silver tetrathioarsenate (Ag3AsS4) (P-43n); DFT-r2SCAN; calculated bandgap 0.70 eV